Computed values

Compound & Symmetry & Case & Functional & Calculated band gap [eV] \\
\hline
Ni2 Pd1 Pt1 & C2/m & - & WC & 0.0 \\
Co2 Ni1 Si6 & P-3m1 & -1.2% biaxial strain in the (0001) plane & PBE & 0.0 \\